First-principles data

We ran r2SCAN+rVV10 on Al3As3Si3SeS2 (space group P31m) and found that its energy of mixing from AlAsSiS and AlAsSiSe in the P3m1 structure is -1.704 meV/atom.